ScHf2N3 (P-3m1); r²SCAN, quasi-harmonic to first order; mean linear thermal expansion coefficient at 300 K from r2SCAN 6.7 10⁻⁶/K; average linear thermal expansion coefficient from 300 to 1000 K calculated with r2SCAN 7.89 10⁻⁶/K; Grüneisen γ (300 K, r²SCAN) 1.76; (∂P/∂T)_V at 300 K (r2SCAN) 4.97 MPa/K
Gd2CCl (P6_3/mmc); r²SCAN, quasi-harmonic to first order; mean linear thermal expansion coefficient at 300 K from r2SCAN 13.4 10⁻⁶/K; average linear thermal expansion coefficient from 300 to 1000 K calculated with r2SCAN 14.1 10⁻⁶/K; Grüneisen γ (300 K, r²SCAN) 1.54; (∂P/∂T)_V at 300 K (r2SCAN) 2.89 MPa/K
SrRh5P2 (Immm); r²SCAN, quasi-harmonic to first order; mean linear thermal expansion coefficient at 300 K from r2SCAN 11.1 10⁻⁶/K; average linear thermal expansion coefficient from 300 to 1000 K calculated with r2SCAN 11.6 10⁻⁶/K; Grüneisen γ (300 K, r²SCAN) 2.16; (∂P/∂T)_V at 300 K (r2SCAN) 5.27 MPa/K
Y2Ni2Hg (Immm); r²SCAN, quasi-harmonic to first order; mean linear thermal expansion coefficient at 300 K from r2SCAN 13.41 10⁻⁶/K; average linear thermal expansion coefficient from 300 to 1000 K calculated with r2SCAN 14.0 10⁻⁶/K; Grüneisen γ (300 K, r²SCAN) 1.76; (∂P/∂T)_V at 300 K (r2SCAN) 3.67 MPa/K